Calculated properties

Crystal  Space group  System  Method  Remark  Surface energy [J/m²]
KSc4Ru2Te  Cmcm, #63  (010) facet  DFT-PBE  -  0.09
defect chalcopyrite ZnGa2Te4  -  (100) facet  DFT (r2SCAN)  -  0.40
LiBa2LuSi2  Pmc2_1, #26  (012) facet  r2SCAN+rVV10  may be polar  0.85
Nd2MgTiO6  P21/m  (12-1) surface  DFT (r2SCAN)  -  1.28
Pa2Mo  I4/mcm, #140  (001) facet  r2SCAN+rVV10  -  1.86
LaPtPb  P-62m, #189  (10-10) facet  r2SCAN+rVV10  -  1.22
Ba3Mo4Ir2P6  I4/mmm  (001) surface, another cut  DFT-PBE  -  0.73
BaTlGeH  P3m1  (10-12) surface  r2SCAN+rVV10  may be polar  0.76